DFT results

With HSE06, we obtain for BeCN2 (I-4m2) a theoretical band gap of 4.91 eV.
Calculations on Al3B2P4As (Cm, #8) with LDA yield a theoretical band gap of 0.50 eV.
With TASK, we obtain for the (11-20) facet of MgPb3SnS5 (R3m, #160) (4.0 Å film) a theoretical band gap of 3.04 eV.
With HSEsol, we obtain for the (100) facet of ZrRh2 (Pnma, #62) (11.1 Å film) a theoretical band gap of 0.00 eV.
With rev-vdW-DF2, we obtain for Na2PtS2 (Immm, #71) a theoretical band gap of 0.60 eV.
Calculations on the (010) facet of Sn5S6 (C2/m, #12) (16.9 Å film) with HSE06 yield a theoretical band gap of 0.80 eV.
Calculations on the (010) facet of MgAgInSe3 (Cm, #8) (6.4 Å film) with HSE12s yield a theoretical band gap of 2.26 eV.
With HSE06, we obtain for the (110) surface of Al2SSe2 (Imm2) (10.8 Å film) a theoretical band gap of 3.27 eV.
Calculations on the (010) facet of Pb3S2Se (P2_1/m, #11) (8.4 Å film) with MGGAC yield a theoretical band gap of 1.93 eV.
Calculations on the (110) facet of Cr3Si4 (I4/mmm, #139) (8.5 Å film) with mBEEF yield a theoretical band gap of 0.00 eV.
With HSE12, we obtain for Mg5CdS6 (C2/m, #12) a theoretical band gap of 3.42 eV.
With HSE06, we obtain for the (110) facet of NbPdSi (Pnma, #62) (4.9 Å film) a theoretical band gap of 0.00 eV.
With HISS, we obtain for BaCoGa2 (P2_1/m, #11) a theoretical band gap of 0.00 eV.
Calculations on the (11-20) surface of CdHg3Te4 (R3m) (9.2 Å film) with PBEsol (remark: doubtful: the cells may differ in a second way, such as a distortion that only some of them made, so their differences needn't come from the stated change) yield a theoretical band gap of 0.78 eV.
Calculations on Ba3AsPS8 (P3m1, #156) with HSE06 yield a theoretical band gap of 2.46 eV.
Calculations on the (110) surface of HfZr2Cu (P4/mmm) (6.7 Å film) with r2SCAN+D3(BJ)-ATM+SOC yield a theoretical band gap of 0.00 eV.